hexagonal NbNiSe2 (space group P63/mmc) by PBE -> maximum local magnetic moment 0.59 μB, magnetic polarization J 0.15 T, absolute value of the spin polarization at EF 32 %, lowest energy among non-FM spin configurations, referenced to FM 6 meV per magnetic atom
orthorhombic CrO2 (space group Pbcn) by r²SCAN -> maximum local magnetic moment 1.87 μB, magnetic polarization J 0.84 T, absolute value of the spin polarization at EF 100 %, lowest energy among non-FM spin configurations, referenced to FM 62 meV per magnetic atom; vs measured: CrO2 (P42/mnm): saturation magnetisation = 0.647 T (298 K)
trigonal As2CsCu3Mn (space group P-3m1) by r2SCAN+rVV10 -> maximum local magnetic moment 3.77 μB, magnetic polarization J 0.00 T, absolute value of the spin polarization at EF 0.0 %, lowest energy among non-FM spin configurations, referenced to FM -68 meV per magnetic atom
trigonal CoFeSi (space group P-3m1) by r²SCAN -> maximum local magnetic moment 2.92 μB, magnetic polarization J 1.09 T, absolute value of the spin polarization at EF 100 %